Computed values

[GGA-PBEsol] ordered Ba0.25Ca0.75Sn2 (#155): near-Fermi-level density of states (DOS, window half-width ≈ 0.4 eV) = 0.315 states/eV per atom
[optB86b-vdW] SnGe5SiC (#6): near-Fermi-level density of states (DOS, window half-width ≈ 0.4 eV) = 0.110 states/eV per atom
[vdW-DF3-opt1] NbS2 (#194): near-Fermi-level density of states (DOS, window half-width ≈ 0.4 eV) = 0.596 states/eV per atom
[HSEsol] Zr2Sb (#129): near-Fermi-level density of states (DOS, window half-width ≈ 0.4 eV) = 0.508 states/eV per atom
[vdW-DF3-opt1] Ti2NbNi (Cmmm): near-Fermi-level density of states (DOS, window half-width ≈ 0.4 eV) = 1.119 states/eV per atom
[HISS] GaB2N2P (#156), using the AlB2N2P cell parameters (remark: doubtful): near-Fermi-level density of states (DOS, window half-width ≈ 0.4 eV) = 0.077 states/eV per atom
[DFT-LDA] ReMo3Se8 (P-6m2): near-Fermi-level density of states (DOS, window half-width ≈ 0.4 eV) = 0.317 states/eV per atom
[r²SCAN] Ta2CoRu5 (#139): near-Fermi-level density of states (DOS, window half-width ≈ 0.4 eV) = 1.059 states/eV per atom, Γ-point frequency of the computational cell's topmost phonon branch = 251.3 1/cm, mixing enthalpy with respect to Pm-3m TaCo3 and Pm-3m TaRu3 = 20.77 meV atom⁻¹
[r²SCAN] Ta3NbV6Al2 (R3m): near-Fermi-level density of states (DOS, window half-width ≈ 0.4 eV) = 1.035 states/eV per atom, Γ-point frequency of the computational cell's topmost phonon branch = 463.5 1/cm, mixing enthalpy with respect to R-3m Nb2V3Al and R-3m Ta2V3Al = 0.315 meV atom⁻¹
[HISS] Sr3NbSn2O9 (#164) (remark: doubtful: the run may have ended in a false, metastable or unconverged electronic or spin state): near-Fermi-level density of states (DOS, window half-width ≈ 0.4 eV) = 0.169 states/eV per atom
[HISS] La2LuY3Bi6 (#12): near-Fermi-level density of states (DOS, window half-width ≈ 0.4 eV) = 0.086 states/eV per atom, mixing enthalpy with respect to R-3m LaYBi2 and R-3m LuYBi2 = 10.23 meV atom⁻¹
[GGA-PBEsol] Mg3HfZr2Ni6 (#71): near-Fermi-level density of states (DOS, window half-width ≈ 0.4 eV) = 0.724 states/eV per atom, G_Hill = 57.03 GPa, polycrystalline Young's modulus (Hill) = 149.8 GPa, Γ-point frequency of the computational cell's topmost phonon branch = 306.2 1/cm, mixing enthalpy with respect to Fm-3m MgZrNi2 and Fm-3m MgHfNi2 = 0.333 meV atom⁻¹, νH = 0.313
[TM] ordered MgAl1.5In1.5 (#21): near-Fermi-level density of states (DOS, window half-width ≈ 0.4 eV) = 0.396 states/eV per atom, mixing enthalpy with respect to I4/mmm MgIn3 and I4/mmm MgAl3 = 67.22 meV atom⁻¹
[HSE] K2N2F (C2/m): near-Fermi-level density of states (DOS, window half-width ≈ 0.4 eV) = 0.325 states/eV per atom
[LDA (VWN)] Y2ScPt6Pd3 (#12): near-Fermi-level density of states (DOS, window half-width ≈ 0.4 eV) = 0.698 states/eV per atom
[GGA-PBEsol] cubic TiC: near-Fermi-level density of states (DOS, window half-width ≈ 0.4 eV) = 0.161 states/eV per atom, Γ-point frequency of the computational cell's topmost phonon branch = 655.7 1/cm